First-principles data

Sn2AsPS6 in No. 146 was studied in r2SCAN+rVV10 (remark: doubtful: the cell and its end members may not have kept one structure), where its ΔE_mix vs. R-3 SnPS3 and R-3 SnAsS3 equals 0.676 meV/atom.